potassium chlorite (KClO₂) (space group Cmcm) was studied in AFQMC on cohesion (with the RPA's size correction), where its cohesive energy from auxiliary-field quantum Monte Carlo equals 2.68 eV per atom and its relative correlation contribution to the cohesive energy equals 69 %.
Within AFQMC on cohesion (with the RPA's size correction), ZnGaPS (space group R3m) is found to have a cohesive energy from auxiliary-field quantum Monte Carlo of 3.457 eV per atom and a relative correlation contribution to the cohesive energy of 42 %.
rock-salt MgSe (space group Fm-3m) was studied in AFQMC on cohesion (with the RPA's size correction), where its cohesive energy from auxiliary-field quantum Monte Carlo equals 3.60 eV per atom and its relative correlation contribution to the cohesive energy equals 34 %. Experimentally, MgSe (phase not stated) has a cohesive energy of 662 kJ/mol (heats of formation).
Within AFQMC on cohesion (with the RPA's size correction), wulfenite (lead(II) molybdate) (space group I4₁/a) is found to have a cohesive energy from auxiliary-field quantum Monte Carlo of 5.35 eV per atom and a relative correlation contribution to the cohesive energy of 58 %.
Within AFQMC on cohesion (with the RPA's size correction), CaAl₂Ge₂O₈ (space group P3̄) is found to have a cohesive energy from auxiliary-field quantum Monte Carlo of 5.705 eV per atom and a relative correlation contribution to the cohesive energy of 33 %.
CuPt-ordered Ga₀.₅Al₀.₅As was studied in AFQMC on cohesion (with the RPA's size correction), where its cohesive energy from auxiliary-field quantum Monte Carlo equals 3.65 eV per atom and its relative correlation contribution to the cohesive energy equals 44.3 %.
LiBeP (space group P4/nmm) was studied in AFQMC on cohesion (with the RPA's size correction), where its cohesive energy from auxiliary-field quantum Monte Carlo equals 3.57 eV per atom and its relative correlation contribution to the cohesive energy equals 36.9 %.
Within AFQMC on cohesion (with the RPA's size correction), chalcopyrite BeSnAs₂ is found to have a cohesive energy from auxiliary-field quantum Monte Carlo of 3.48 eV per atom and a relative correlation contribution to the cohesive energy of 47.4 %.
Within AFQMC on cohesion (with the RPA's size correction), CuMg2GaS4 (space group I-42m) is found to have a cohesive energy from auxiliary-field quantum Monte Carlo of 3.927 eV per atom and a relative correlation contribution to the cohesive energy of 35 %.
Within AFQMC on cohesion (with the RPA's size correction), KLiZnS2 (space group I-4m2) is found to have a cohesive energy from auxiliary-field quantum Monte Carlo of 3.31 eV per atom and a relative correlation contribution to the cohesive energy of 34 %.
monoclinic aluminium niobate was studied in AFQMC on cohesion (with the RPA's size correction), where its cohesive energy from auxiliary-field quantum Monte Carlo equals 6.66 eV per atom and its relative correlation contribution to the cohesive energy equals 37 %.
Within AFQMC on cohesion (with the RPA's size correction), AgMg2InTe4 (space group I-42m) is found to have a cohesive energy from auxiliary-field quantum Monte Carlo of 2.97 eV per atom and a relative correlation contribution to the cohesive energy of 40.1 %.
sodium metaaluminate (NaAlO₂) (space group Fd3̄m) was studied in AFQMC on cohesion (with the RPA's size correction), where its cohesive energy from auxiliary-field quantum Monte Carlo equals 5.11 eV per atom and its relative correlation contribution to the cohesive energy equals 31 %.
BaCa₂P₂ (space group P3̄m1) was studied in AFQMC on cohesion (with the RPA's size correction), where its cohesive energy from auxiliary-field quantum Monte Carlo equals 3.779 eV per atom and its relative correlation contribution to the cohesive energy equals 37 %.
Within AFQMC on cohesion (with the RPA's size correction), calcite-type gallium borate is found to have a cohesive energy from auxiliary-field quantum Monte Carlo of 5.84 eV per atom and a relative correlation contribution to the cohesive energy of 31.4 %.
ilmenite cadmium metastannate was studied in AFQMC on cohesion (with the RPA's size correction), where its cohesive energy from auxiliary-field quantum Monte Carlo equals 4.234 eV per atom and its relative correlation contribution to the cohesive energy equals 47 %.